First-principles data

| Crystal | Space group | Theory | Nearest neighbours (Cu–Zn) [Å] | Nearest neighbours (Ir–Zn) [Å] | Nearest neighbours (Zn–Zn) [Å] |
|---|---|---|---|---|---|
| Cu2 Ir1 Zn5 | I4/mmm | DFT (r2SCAN) | 2.52 | 2.66 | 2.66 |